First-principles data

[r2SCAN meta-GGA] amorphous InGaZnO4 (cooled at 270 K/ps), Ga atom (bonded to 4 O; 3.15 Å from the defect) at an O vacancy holding two H (charge +2; as one H on metal and a hydroxyl; the missing O was bonded to 2 In and 1 Ga; nearest metals Ga at 1.8 Å, In at 2.4 Å, Zn at 2.9 Å, In at 3.0 Å and In at 3.7 Å) (remark: not checked against measurements; a learned potential made the glass; without the cell's charged background, about 0.2 eV higher per unit of positive charge; with the core hole its sign may differ): initial-state contribution to the Ga 1s binding energy shift from the average over Ga atoms in the defect-free film = -0.07 eV, defect-induced initial-state shift in the Ga 1s binding energy of the same atom = 0.02 eV